| formula | symmetry | case | functional | remark | result |
|---|---|---|---|---|---|
| α-quartz SiO2 | P3221 | P on Si's site next to a vacancy of O, charge 0, spin 1/2, about C1 symmetry, nucleus: P with 3 O at 1.60 to 1.64 Å, part of the defect, 2.62 Å from the atom with the most spin | HSE | the isotropic part lacks core polarization | ³¹P isotropic hyperfine interaction a_iso 1712 MHz; ³¹P anisotropic hyperfine coupling constant b (A∥ = a + 2b) 85.2 MHz |
| a-InGaZnO4 | - | O atom (bonded to 1 In, 1 Ga and 2 Zn at 1.91 to 2.19 Å), defect-free, melt-quenched sample 3 | HSE06 on r2SCAN geometries | such values missed their lab check; a learned potential made the glass | ¹⁷O QCC (C_Q) 2.56 MHz |
| hcp Ru | P63/mmc | (0001) top surface, current along [11-20], single crystal with fully diffuse surfaces | r2SCAN + a Boltzmann size-effect model | - | thin-film resistivity at 295 K and 5 nm thickness 10.6 μΩ-cm; thin-film resistivity at 295 K and 10 nm thickness 8.93 μΩ-cm; thin-film resistivity at 295 K and 20 nm thickness 7.97 μΩ-cm |
| O2 adsorbate on RuAl(100), Al-terminated | - | - | detailed balance with unit sticking on optB88-vdW//rev-vdW-DF2 | the same calculation in rev-vdW-DF2 missed its lab check on binding energies | log₁₀ of the desorption rate coefficient in s⁻¹ at 200 °C -21.8; log₁₀ of the desorption rate coefficient in s⁻¹ at 300 °C -15.2; log₁₀ of the desorption rate coefficient in s⁻¹ at 400 °C -10.7 |